First-principles data

formula & symmetry & case & method & remark & result \\
\hline
intermetallic FePtMn$_{2}$Ni$_{4}$ & Amm2, No. 38 & - & r2SCAN & - & DOS within ~0.4 eV of E$_{F}$ 0.583 states/eV per atom; electron spin polarization in an energy window around E$_{F}$ -41.55 %; largest single-site spin moment (m$_{max}$) 3.676 μB \\
oP10-chromium tetraboride & - & - & HSE06 & - & DOS within ~0.4 eV of E$_{F}$ 0.065 states/eV per atom \\
AuAlSn & P42/mmc & 1 + 1 superlattice & LDA+SOC & - & DOS within ~0.4 eV of E$_{F}$ 0.292 states/eV per atom \\
MoFe3 & Cmcm & - & TM & - & DOS within ~0.4 eV of E$_{F}$ 0.883 states/eV per atom; electron spin polarization in an energy window around E$_{F}$ 22.85 %; largest single-site spin moment (m$_{max}$) 2.536 μB \\
LaCuAuGa2 & I-4m2 & - & r2SCAN & - & DOS within ~0.4 eV of E$_{F}$ 0.543 states/eV per atom \\
BiCoGaInLa & Pmmm, No. 47 & (1,1) superlattice & r2SCAN & - & DOS within ~0.4 eV of E$_{F}$ 0.584 states/eV per atom; isotropic shear modulus μ (Hill approximation) 30.53 GPa; VRH-averaged elastic modulus E 79.98 GPa; Poisson's ratio (Hill) 0.310; longitudinal sound speed in the polycrystalline material 3.686 km s⁻¹; v$_{t}$ (polycrystal) 1.934 km s⁻¹ \\
MgHf2In & P4/mmm & - & PBEsol & - & DOS within ~0.4 eV of E$_{F}$ 0.823 states/eV per atom \\
intermetallic HfZrAl$_{3}$ & Cc, No. 9 & (2,2) superlattice & BEEF-vdW & - & DOS within ~0.4 eV of E$_{F}$ 0.559 states/eV per atom \\
HfTiCo2Pd2In2 & P4/nmm & 2 + 2 superlattice & r2SCAN & - & DOS within ~0.4 eV of E$_{F}$ 0.500 states/eV per atom; electron spin polarization in an energy window around E$_{F}$ 6.96 %; largest single-site spin moment (m$_{max}$) 1.286 μB \\
Mn2CoRhZn4 & P4/mmm & 1 + 1 superlattice & HSE06 & - & DOS within ~0.4 eV of E$_{F}$ 0.282 states/eV per atom; electron spin polarization in an energy window around E$_{F}$ -23.24 %; largest single-site spin moment (m$_{max}$) 4.222 μB \\
intermetallic BaSr$_{2}$Mg & P4mm, No. 99 & - & OFR2 & - & DOS within ~0.4 eV of E$_{F}$ 1.192 states/eV per atom \\
LaYIr2AlGa2 & Cm & 2 + 2 superlattice & r2SCAN & - & DOS within ~0.4 eV of E$_{F}$ 0.473 states/eV per atom \\
intermetallic Zr$_{6}$PtPd & Pm$\bar{3}$, No. 200 & - & r2SCAN+rVV10 & - & DOS within ~0.4 eV of E$_{F}$ 1.057 states/eV per atom \\
Y2PdPb & P21/m & - & SCAN & - & DOS within ~0.4 eV of E$_{F}$ 0.417 states/eV per atom \\
MnVFeSi & I-4m2 & 3 + 3 superlattice & rMS-RPBEl & - & DOS within ~0.4 eV of E$_{F}$ 0.768 states/eV per atom; electron spin polarization in an energy window around E$_{F}$ -17.29 %; largest single-site spin moment (m$_{max}$) 2.460 μB \\
molybdenum diarsenide & Cmc2$_{1}$, No. 36 & - & vdW-DF-C09 & - & DOS within ~0.4 eV of E$_{F}$ 0.275 states/eV per atom \\
intermetallic Ti$_{3}$Sn & Pm$\bar{3}$m, No. 221 & - & AM05 & - & DOS within ~0.4 eV of E$_{F}$ 1.505 states/eV per atom \\
Ti2Co4CuRh & P4/mmm & 2 + 2 superlattice & LDA & - & DOS within ~0.4 eV of E$_{F}$ 1.081 states/eV per atom; electron spin polarization in an energy window around E$_{F}$ -10.70 %; largest single-site spin moment (m$_{max}$) 0.397 μB \\
MnCuCo4Sn2 & P4/mmm & 1 + 1 superlattice & HSE03 & doubtful: it relaxed to a cell whose proportions differ from the given one's by over 8% & DOS within ~0.4 eV of E$_{F}$ 0.373 states/eV per atom; electron spin polarization in an energy window around E$_{F}$ -35.13 %; largest single-site spin moment (m$_{max}$) 4.109 μB \\
HgCu2SbS4 & I-42m & - & r2SCAN & doubtful: the average over energy may be far from the value at the Fermi level itself, and can even change the other way & DOS within ~0.4 eV of E$_{F}$ 0.308 states/eV per atom \\
intermetallic SrNiCu$_{2}$ & R3m, No. 160 & - & LAK & - & DOS within ~0.4 eV of E$_{F}$ 0.504 states/eV per atom \\
manganese cobalt nitride (MnCoN$_{2}$) & P$\bar{4}$m2, No. 115 & (1,1) superlattice & vdW-DF3-opt2 & - & DOS within ~0.4 eV of E$_{F}$ 0.798 states/eV per atom \\
intermetallic Zr$_{4}$Co$_{4}$NiPd & Pmmn, No. 59 & (2,2) superlattice & BLYP & - & DOS within ~0.4 eV of E$_{F}$ 1.039 states/eV per atom \\
intermetallic CdZn$_{2}$Bi$_{2}$ & P$\bar{3}$m1, No. 164 & - & PBEsol & - & DOS within ~0.4 eV of E$_{F}$ 0.349 states/eV per atom \\